We ran PBE+D4 on neutral H in an interstitial position in Ga₃InSe₃S (space group P3m1, #156) (32-atom simulation cell) (remark: doubtful: the moment doesn't fit the electron count, so bands are partly filled on this k-mesh) and found that its net spin moment of the cell is 0.555 μB and its largest spin moment on one atom is 0.163 μB.